Simulation summary

According to HSE06 on r²SCAN geometries, an H atom (neighbours Ga at 1.63 Å (which has 3 O), Zn at 1.89 Å (3 O); nearest O at 2.64 and 2.74 Å) at an O vacancy holding one H (charge +1; as H on metal; the missing O was bonded to 1 In, 1 Ga and 2 Zn; nearest metals Ga at 1.8 Å, Zn at 2.2 Å, In at 2.5 Å, Zn at 2.9 Å and Ga at 3.2 Å) in amorphous In-Ga-Zn-O (In:Ga:Zn = 1:1:2) (remark: such values missed their lab check, which had only other elements; a learned potential made the glass) has a quadrupolar coupling C_Q(²H) of 0.070 MHz and an asymmetry parameter of the nuclear quadrupole interaction of 0.30.
According to GGA-PBEsol, cluster of 5 Re atoms on Cu(100) (unreacted with the surface) (remark: the same calculation in r2SCAN+rVV10 missed its lab check) has a relative energy of the upright or heaped isomer with respect to the flat-lying isomer of -1.05 eV.